DFT results

Crystal & System & Theory & Remark & d_C-F [Å] & Internuclear distance of the carbon-carbon bond [Å] & r(C_ads–O_surf) [Å] & z coordinate relative to the highest non-hydrogen atom of the slab without adsorbate [Å] \\
\hline
bare monoclinic HfO2(001) & C atom (in C4F4; bonded to F and C, and to O of the surface) of reacted hexafluorobutadiene (split into C4F4 (on Hf and O) and 2 × F (on Hf)), coverage 0.95 per nm² & r2SCAN+rVV10 & the surface is metastable, as it has a lower form; other products may be lower & 1.30 & 1.45 & 1.24 & 1.2 \\